Simulation summary

crystal; system; functional; remark; Zn 2p3/2 BE (vs. E_vac of the adsorbate-free surface, one-point calibration to experiment) [eV]
clean surface of InGaZnO4 in the amorphous phase; "surface Zn atom (bonded to 3 O; 1.2 Å below the adsorbate-free surface's top heavy atom) beside intact adsorbed SiMe3(NHSiMe3), surface coverage 0.86 nm⁻²"; PBEsol ΔSCF on r2SCAN+rVV10 geometries; "its lab check passed, but had no case like this; one small patch, and a learned potential made the glass; its calibration, in a metal, may not carry over; a bond of the surface opens"; 1027.31